Simulation summary

crystal; symmetry; case; functional; remark; energy of substitution [eV]
β-bismuth(I) iodide; #12; chlorine substituting for iodine (site 2 of 2), 1 in 12; r2SCAN+D3(BJ); -; -0.41
NOZr6; #148; selenium substituting for nitrogen, 1 in 4; mBEEF; doubtful: it includes the strain energy of another functional's geometry; 2.54
CsF4Mn; #85; zinc substituting for manganese, 1 in 4; LDA; doubtful: it includes the strain energy of another functional's geometry; 0.98
IrNb2Rh; #123; tantalum substituting for niobium, 1 in 16; HSE06; -; -0.22